First-principles data

compound	system	method	remark	log10 of the stability constant at 25 °C
the aqueous equilibrium [Ni(H2O)6]²⁺ + C2H3O3⁻ ⇌ [Ni(C2H3O3)(H2O)4]⁺ + 2 H2O	ligand, in any protonation state: glycolate	r2SCAN-D4/SMD//B3LYP-D4 with 12 explicit outer waters	the same calculation in ωB97M-V/SMD missed its lab check; the method's mean absolute error on like measurements is 1.9 log units	8.4